* the a fault with a vector of about [0.62 -0.62 0.62], which began as the antiphase boundary on (1 2 1) with displacement vector 1/2[1 -1 1] in CsCl-type OsAl: r2SCAN (remark: it slid to another displacement vector as it relaxed) radius of the largest interstitial hole, to the nearest nucleus 1.81 Å